First-principles data

transition-state theory on HSE06-D3(BJ)//r2SCAN+rVV10 gives the reaction Co(C5H5)* + H2 → CoH* + CpH on methylated amorphous SiO2 (a model of SiOCH), with 2.8 Si-CH3 and 1.4 OH per nm², carrying the product of O-H* + CoCp2 → O-Co(C5H5)* + CpH (surface cell area 1.45 nm², p = 10 Pa) (remark: not checked against measurements; one patch of a glass that a learned potential made; the precursor's own reaction is doubtful; the slab may have a lower form) an Ea,des of the gaseous product at 250 °C (Arrhenius) of 0.93 eV and a base-10 logarithm of the product desorption rate constant in s⁻¹ at 250 °C of 9.3.

transition-state theory on r2SCAN+rVV10 predicts that the reaction Hf(NMe2)4 → HfC8H24N4(H)* (in which the surface's O-H bond parts, with what it took from the surface in brackets; Hf(NMe2)4 = tetrakis(dimethylamido)hafnium) at a full inhibitor layer of pinacolborane (bound by HBpin + H* → BC6H12O2* + H2; 3.3 per nm²) on amorphous HfO2 with 6.7×10¹⁴ OH/cm² (surface cell area 1.19 nm², p = 10 Pa) (remark: not checked against measurements; a higher saddle may lie on the way; one patch of a glass that a learned potential made; with estimated vibrations) has an Arrhenius activation energy of the surface reaction starting from the adsorbed state at 250 °C of 3.01 eV, a log10 of the frequency factor for reaction of the adsorbed molecule in s⁻¹ at 250 °C of 9.9, a log10(k/s⁻¹) from the adsorbed state at 250 °C of -19.1, a common logarithm of the rate coefficient for the reverse process (per second) at 250 °C of 6.1 and a log10(forward TOF / s⁻¹) at 250 °C, without the back reaction of -28.7.

transition-state theory on r2SCAN+rVV10 predicts that the reaction MoCl5 → MoCl4* + Cl* at a full inhibitor layer of pinacolborane (bound by HBpin → BC6H12O2* + ½ H2; 2.7 per nm²) on W(110) (clean surface) (surface cell area 1.48 nm², p = 10 Pa) (remark: not checked against measurements; each molecule is taken to wait as the bound ion; from a constrained structure, not a true saddle; the adsorbed precursor is ionized, so this holds only at about one per cell; the inhibitors move aside, over an unknown barrier; the rate leaves out the wait in a deeper state, so may be far too fast; the top may be a constrained point on the way into the layer; with estimated vibrations) has a log10(net TOF / s⁻¹) at 250 °C, without competing reactions of 1.3, a log10(net TOF / s⁻¹) at 400 °C, without competing reactions of 3.6 and a log10(net TOF / s⁻¹) at 550 °C, without competing reactions of 4.0.

optB88-vdW//r2SCAN+rVV10 gives the reaction Ru(tmm)(CO)3 → Ru(tmm)(CO)2* + CO* (Ru(tmm)(CO)3 = tricarbonyl(trimethylenemethane)ruthenium) at a full inhibitor layer of p-toluidine (bound by toluidine → C7H8N* + ½ H2; 5.6 per nm²) on clean (100) surface of TiN (in-plane cell area 1.78 nm²) (remark: not checked against measurements; a surface atom is drawn up, over an unknown barrier; from a constrained structure, not a true saddle; its electronic state is in doubt) a TS energy relative to separated reactants of 6.13 eV, a barrier height measured from the adsorbed state of 6.60 eV and an ETS(inhibited) − ETS(uninhibited), each at its best site of 6.70 eV.

r2SCAN+rVV10 predicts that the reaction C5H9O2* + H2O → tBuCOOH + OH* at a full inhibitor layer of pivalic acid (bound by tBuCOOH → C5H9O2* + ½ H2; 3.8 per nm²) on bare Ru(0001) (1.57 nm² cell) has a transition-state Bader charge of the reacting H atom of 0.66 e.

optB88-vdW//r2SCAN+rVV10 gives (2,4-dimethylpentadienyl)(ethylcyclopentadienyl)ruthenium adsorbed on a full inhibitor layer of acetic acid (bound by AcOH → C2H3O2* + ½ H2; 6.7 per nm²), less one molecule per cell, on Cu(111) (clean surface) (in-plane cell area 1.48 nm²) (remark: not checked against measurements) an energy of molecular adsorption, with negative values meaning bound of -0.90 eV.